crystal & space group & theory & volume [Å³/atom] \\
\hline
YInTe2 & R-3m & r2SCAN meta-GGA & 34.1 \\